Q: What does LAK on r2SCAN geometries give for a Zn atom (bonded to 5 O; 3.93 Å from the defect) at an O vacancy (charge 0; the missing O was bonded to 1 In, 1 Ga and 2 Zn; nearest metals Ga at 1.8 Å, In at 2.3 Å, Zn at 2.5 Å, Zn at 2.5 Å and Zn at 3.2 Å) in a-InGaZnO₄ (remark: such values missed their lab check; a learned potential made the glass; the sign means little, as η is near 1)?
A: The quadrupole coupling C_Q of ⁶⁷Zn is -15.6 MHz.